First-principles data

Task: estimate the HSE06 on r2SCAN+rVV10 geometries result for ZrO₂ in the polar orthorhombic Pca2_1 structure doped with Si at 3.12% of cation sites and containing uncompensated O vacancies at 1.56% of O sites (no applied stress, one quasirandom Zr₃₁SiO₆₃ supercell, single-domain homogeneous reversal, Pbcm-mediated, O crossing from one side of the cation planes to the other) (remark: not checked against measurements).
Answer: ΔEsw (switching barrier) 172.1 meV per formula unit

Task: estimate the r2SCAN result for Ga-substituted wurtzite Al₀.₆₇Sc₀.₃₃N (8.33% cation-site substitution) ((0001) film, +3% biaxial strain, Al₂₈Sc₁₆Ga₄N₄₈ SQS cell, homogeneous polarization switching via the h-BN-like structure) (remark: not checked against measurements).
Answer: ΔEsw (switching barrier) 93.4 meV per formula unit and reaction energy of polarization switching, E_final − E_initial, without dopant rearrangement 2.8 meV per formula unit

Q: What does HSE06 on r2SCAN+rVV10 geometries give for the polar Pca2₁ phase of HfO₂ with 3.12 cat.% V and N on 1.56% of anion sites (fully relaxed, one Hf₃₁VO₆₃N SQS, uniform switching through the tetragonal P4_2/nmc structure) (remark: not checked against measurements; the tetragonal structure is distorted)?
A: The ΔEsw (switching barrier) is 73.4 meV per formula unit.

Task: estimate the r2SCAN+rVV10 result for polar orthorhombic (Pca21) ZrO2 with Ca on 3.12% of the cation sites and compensating vacancies on 1.56% of the O sites ((001) film at -2% biaxial strain, one quasi-random Zr31CaO63 cell, uniform polarization reversal through the tetragonal structure) (remark: not checked against measurements).
Answer: ΔEsw (switching barrier) 35.2 meV per formula unit, reaction energy of polarization switching, E_final − E_initial, without dopant rearrangement 18.4 meV per formula unit and ferroelectric polarization Ps along c, half of the total reversal 2P_s 54.5 μC cm⁻²

Q: What does r2SCAN give for In-substituted wurtzite GaN (33.3% cation-site substitution) ((0001) film, +1% biaxial strain, Ga₃₂In₁₆N₄₈ SQS cell, homogeneous polarization switching via the h-BN-like structure) (remark: not checked against measurements)?
A: The ΔEsw (switching barrier) is 465.8 meV per formula unit, the reaction energy of polarization switching, E_final − E_initial, without dopant rearrangement is 0.2 meV per formula unit and the ferroelectric polarization Ps along c, half of the total reversal 2P_s is 119.4 μC cm⁻².

Task: estimate the HSE06 on r2SCAN+rVV10 geometries result for polar orthorhombic (Pca2_1) Hf₀.₅Zr₀.₅O₂, Gd on 3.12% of cation sites, Sc on 3.12% of cation sites, compensating O vacancies on 1.56% of O sites (fully relaxed, one Hf₁₅Zr₁₅GdScO₆₃ SQS, uniform switching through the tetragonal P4_2/nmc structure) (remark: not checked against measurements).
Answer: ΔEsw (switching barrier) 40.4 meV per formula unit

Q: What does LDA give for the polar Pca2₁ phase of HfO₂ with 6.25 cat.% Y and F on 3.12% of anion sites (no applied stress, one quasirandom Hf₃₀Y₂O₆₂F₂ supercell, single-domain homogeneous reversal, Pbcm-mediated, O crossing from one side of the cation planes to the other) (remark: not checked against measurements)?
A: The ΔEsw (switching barrier) is 153.7 meV per formula unit, the reaction energy of polarization switching, E_final − E_initial, without dopant rearrangement is -0.1 meV per formula unit and the ferroelectric polarization Ps along c, half of the total reversal 2P_s is 65.6 μC cm⁻².

Q: What does PBEsol give for Ge-substituted Pca2₁ ZrO₂, 6.25% of cation sites (biaxially strained (-1%) (111) film, single Zr₃₀Ge₂O₆₄ SQS, coherent polarization reversal, O-crossing path through Pbcm (cation planes traversed)) (remark: not checked against measurements)?
A: The ΔEsw (switching barrier) is 133.8 meV per formula unit, the reaction energy of polarization switching, E_final − E_initial, without dopant rearrangement is -5.6 meV per formula unit and the ferroelectric polarization Ps along c, half of the total reversal 2P_s is 75.1 μC cm⁻².

Q: What does r2SCAN give for vacancy-compensated Mg-doped Pca2₁ HfO₂, Mg on 3.12% of cation sites and vacancies on 1.56% of O sites (biaxially strained (-1%) (001) film, single Hf₃₁MgO₆₃ SQS, coherent polarization reversal, O-crossing path through Pbcm (cation planes traversed)) (remark: not checked against measurements)?
A: The ΔEsw (switching barrier) is 169.3 meV per formula unit, the reaction energy of polarization switching, E_final − E_initial, without dopant rearrangement is -0.1 meV per formula unit and the ferroelectric polarization Ps along c, half of the total reversal 2P_s is 67.1 μC cm⁻².

Q: What does LDA give for vacancy-compensated Gd-doped Pca2₁ Hf₀.₅Zr₀.₅O₂, Gd on 6.25% of cation sites and vacancies on 1.56% of O sites (biaxially strained (-2%) (111) film, single Hf₁₅Zr₁₅Gd₂O₆₃ SQS, coherent polarization reversal, O-crossing path through Pbcm (cation planes traversed)) (remark: not checked against measurements)?
A: The ΔEsw (switching barrier) is 128.7 meV per formula unit, the reaction energy of polarization switching, E_final − E_initial, without dopant rearrangement is 9.2 meV per formula unit and the ferroelectric polarization Ps along c, half of the total reversal 2P_s is 64.9 μC cm⁻².

Task: estimate the r2SCAN+rVV10 result for polar orthorhombic (Pca21) HfO2 with Sr on 3.12% of the cation sites and compensating vacancies on 1.56% of the O sites ((111) film at +2% biaxial strain, one quasi-random Hf31SrO63 cell, uniform polarization reversal with oxygen crossing the cation planes, through Pbcm) (remark: not checked against measurements).
Answer: ΔEsw (switching barrier) 168.2 meV per formula unit, reaction energy of polarization switching, E_final − E_initial, without dopant rearrangement -0.4 meV per formula unit, ferroelectric polarization Ps along c, half of the total reversal 2P_s 69.6 μC cm⁻² and out-of-plane spontaneous polarization 39.6 μC cm⁻²

Task: estimate the PBEsol result for wurtzite AlN with Zn on 4.17% of the cation sites and Zr on 4.17% of the cation sites (stress-free, one quasi-random Al44Zn2Zr2N48 cell, lowest unconstrained path found for polarization reversal in 48 formula units) (remark: not checked against measurements).
Answer: ΔEsw (switching barrier) 82.5 meV per formula unit

Q: What does HSE06 on r2SCAN+rVV10 geometries give for polar orthorhombic (space group No. 29) HfO₂ with Ce on 6.25% of cation sites, the dopants arranged to fill adjacent cation planes normal to c in turn (zero stress, Hf₃₀Ce₂O₆₄ supercell, homogeneous switching via Pbcm with O atoms crossing the cation planes) (remark: not checked against measurements)?
A: The ΔEsw (switching barrier) is 193.5 meV per formula unit.

Task: estimate the HSE06 on r2SCAN+rVV10 geometries result for vacancy-compensated Gd-doped Pca2₁ ZrO₂, Gd on 6.25% of cation sites and vacancies on 1.56% of O sites ((111) thin film, in-plane biaxial strain +2%, one Zr₃₀Gd₂O₆₃ quasirandom supercell, homogeneous ferroelectric switching with the path passing through the tetragonal polymorph) (remark: not checked against measurements; the tetragonal structure is distorted).
Answer: ΔEsw (switching barrier) 14.2 meV per formula unit

Q: What does r2SCAN+rVV10 give for polar orthorhombic (Pca21) Hf0.5Zr0.5O2 with Ti on 6.25% of the cation sites ((001) film at +2% biaxial strain, one quasi-random Hf15Zr15Ti2O64 cell, uniform polarization reversal with oxygen crossing the cation planes, through Pbcm) (remark: not checked against measurements)?
A: The ΔEsw (switching barrier) is 153.0 meV per formula unit, the reaction energy of polarization switching, E_final − E_initial, without dopant rearrangement is 0.7 meV per formula unit and the ferroelectric polarization Ps along c, half of the total reversal 2P_s is 74.6 μC cm⁻².

Q: What does HSE06 on r2SCAN+rVV10 geometries give for Ga-substituted wurtzite AlN (66.7% cation-site substitution) (zero pressure, single Ga₃₂Al₁₆N₄₈ SQS realization, uniform (no nucleation or domain walls) switching through the layered hexagonal structure) (remark: not checked against measurements)?
A: The ΔEsw (switching barrier) is 433.7 meV per formula unit.

Q: What does PBEsol give for vacancy-compensated Ni-doped Pca2₁ HfO₂, Ni on 3.12% of cation sites and vacancies on 1.56% of O sites (no applied stress, one quasirandom Hf₃₁NiO₆₃ supercell, single-domain homogeneous reversal, Pbcm-mediated, O crossing from one side of the cation planes to the other) (remark: not checked against measurements)?
A: The ΔEsw (switching barrier) is 167.1 meV per formula unit, the reaction energy of polarization switching, E_final − E_initial, without dopant rearrangement is 0.0 meV per formula unit and the ferroelectric polarization Ps along c, half of the total reversal 2P_s is 67.4 μC cm⁻².

Q: What does HSE06 on r2SCAN+rVV10 geometries give for Mg-Mo co-doped wurtzite AlN with 12.5% Mg and 4.17% Mo on the cation sites (zero stress, single Al₄₀Mg₆Mo₂N₄₈ SQS, lowest-energy unconstrained switching path found, 48 f.u. reversed) (remark: not checked against measurements)?
A: The ΔEsw (switching barrier) is 70.3 meV per formula unit.

Task: estimate the LDA result for vacancy-compensated Pb-doped Pca2₁ Hf₀.₅Zr₀.₅O₂, Pb on 3.12% of cation sites and vacancies on 1.56% of O sites (fully relaxed, one Zr₁₆Hf₁₅PbO₆₃ SQS, uniform switching through the tetragonal P4_2/nmc structure) (remark: not checked against measurements).
Answer: ΔEsw (switching barrier) 57.1 meV per formula unit, reaction energy of polarization switching, E_final − E_initial, without dopant rearrangement 39.4 meV per formula unit and ferroelectric polarization Ps along c, half of the total reversal 2P_s 51.2 μC cm⁻²

Task: estimate the r2SCAN+rVV10 result for Mo-substituted orthorhombic Pca2_1 Hf₀.₅Zr₀.₅O₂ (Mo on 12.5% of cation sites) compensated by vacancies on 6.25% of cation sites (no applied stress, one quasirandom Zr₁₄Hf₁₂Mo₄O₆₄ supercell, single-domain homogeneous reversal, Pbcm-mediated, O crossing from one side of the cation planes to the other) (remark: not checked against measurements).
Answer: ΔEsw (switching barrier) 166.6 meV per formula unit, reaction energy of polarization switching, E_final − E_initial, without dopant rearrangement -5.3 meV per formula unit and ferroelectric polarization Ps along c, half of the total reversal 2P_s 83.4 μC cm⁻²

Task: estimate the r2SCAN result for wurtzite AlN ((0001) film at -3% biaxial strain, lowest unconstrained path found for polarization reversal in 48 formula units) (remark: not checked against measurements).
Answer: ΔEsw (switching barrier) 105.8 meV per formula unit

Q: What does LDA give for wurtzite AlN with B on 8.33% of the cation sites ((0001) film at -2% biaxial strain, one quasi-random Al44B4N48 cell, uniform polarization reversal through the layered hexagonal structure) (remark: not checked against measurements)?
A: The ΔEsw (switching barrier) is 521.4 meV per formula unit and the reaction energy of polarization switching, E_final − E_initial, without dopant rearrangement is 0.0 meV per formula unit.

Task: estimate the r2SCAN result for polar orthorhombic Hf₀.₅Zr₀.₅O₂ (S.G. 29, Pca21), 1.56% O site vacancies, uncompensated (stress-free, one SQS (Hf₁₆Zr₁₆O₆₃), homogeneous switching, polar layers become spacers and spacers become polar) (remark: not checked against measurements).
Answer: ΔEsw (switching barrier) 60.0 meV per formula unit, reaction energy of polarization switching, E_final − E_initial, without dopant rearrangement 8.2 meV per formula unit and ferroelectric polarization Ps along c, half of the total reversal 2P_s 52.2 μC cm⁻²

Task: estimate the LDA result for polar orthorhombic (Pca21) ZrO2 with Y on 12.5% of the cation sites and Ta on 12.5% of the cation sites (stress-free, one quasi-random Zr24Y4Ta4O64 cell, uniform polarization reversal with oxygen crossing the cation planes, through Pbcm) (remark: not checked against measurements).
Answer: ΔEsw (switching barrier) 126.3 meV per formula unit, reaction energy of polarization switching, E_final − E_initial, without dopant rearrangement 0.0 meV per formula unit and ferroelectric polarization Ps along c, half of the total reversal 2P_s 66.6 μC cm⁻²

Q: What does PBEsol give for polar orthorhombic (Pca21) ZrO2 with La on 12.5% of the cation sites and Ta on 12.5% of the cation sites (stress-free, one quasi-random Zr24La4Ta4O64 cell, uniform polarization reversal with the polar and spacer layers swapping roles) (remark: not checked against measurements; the polar phase is strongly distorted)?
A: The ΔEsw (switching barrier) is 14.3 meV per formula unit, the reaction energy of polarization switching, E_final − E_initial, without dopant rearrangement is -8.6 meV per formula unit and the ferroelectric polarization Ps along c, half of the total reversal 2P_s is 40.2 μC cm⁻².

Q: What does HSE06 on r2SCAN+rVV10 geometries give for polar orthorhombic (Pca21) HfO2 with Sc on 12.5% of the cation sites and F on 6.25% of the anion sites (stress-free, one quasi-random Hf28Sc4O60F4 cell, uniform polarization reversal with oxygen crossing the cation planes, through Pbcm) (remark: not checked against measurements)?
A: The ΔEsw (switching barrier) is 170.3 meV per formula unit.

Task: estimate the r2SCAN+rVV10 result for polar orthorhombic (Pca2_1) Hf₀.₅Zr₀.₅O₂, Gd on 6.25% of cation sites, Ge on 3.12% of cation sites, compensating O vacancies on 1.56% of O sites (stress-free, one SQS (Zr₁₅Hf₁₄Gd₂GeO₆₃), homogeneous switching, polar layers become spacers and spacers become polar) (remark: not checked against measurements).
Answer: ΔEsw (switching barrier) 38.2 meV per formula unit, reaction energy of polarization switching, E_final − E_initial, without dopant rearrangement 23.0 meV per formula unit and ferroelectric polarization Ps along c, half of the total reversal 2P_s 45.7 μC cm⁻²

Q: What does LDA give for w-Zn₀.₆₇Mg₀.₃₃O with 4.17% Y and 2.08% compensating vacancies on the cation sublattice (zero pressure, single Zn₂₉Mg₁₆Y₂O₄₈ SQS realization, uniform (no nucleation or domain walls) switching through the layered hexagonal structure) (remark: not checked against measurements)?
A: The ΔEsw (switching barrier) is 32.6 meV per formula unit and the reaction energy of polarization switching, E_final − E_initial, without dopant rearrangement is 0.7 meV per formula unit.

Q: What does LDA give for polar orthorhombic (Pca21) Hf0.5Zr0.5O2 with Ga on 6.25% of the cation sites and compensating vacancies on 1.56% of the O sites ((001) film at -2% biaxial strain, one quasi-random Hf15Zr15Ga2O63 cell, lowest unconstrained path found for polarization reversal in 32 formula units) (remark: not checked against measurements; the path passes a structure below both polar states)?
A: The ΔEsw (switching barrier) is 31.8 meV per formula unit.

Q: What does PBEsol give for w-Al₀.₇₅Sc₀.₂₅N with 6.25% Si and 2.08% compensating vacancies on the cation sublattice (zero stress, single Al₃₂Sc₁₂Si₃N₄₈ SQS, lowest-energy unconstrained switching path found, 48 f.u. reversed) (remark: not checked against measurements)?
A: The ΔEsw (switching barrier) is 63.4 meV per formula unit.

Task: estimate the HSE06 on r2SCAN+rVV10 geometries result for wurtzite Al0.67Sc0.33N with Y on 8.33% of the cation sites ((0001) film at +2% biaxial strain, one quasi-random Al28Sc16Y4N48 cell, lowest unconstrained path found for polarization reversal in 48 formula units) (remark: not checked against measurements).
Answer: ΔEsw (switching barrier) 41.1 meV per formula unit

Q: What does r2SCAN give for Pca2₁ HfO₂ (coherent (nucleation-free) switching through Pbcm, oxygen shifting across the cation planes, (011) film, +1% biaxial strain) (remark: not checked against measurements)?
A: The ΔEsw (switching barrier) is 182.5 meV per formula unit and the ferroelectric polarization Ps along c, half of the total reversal 2P_s is 70.9 μC cm⁻².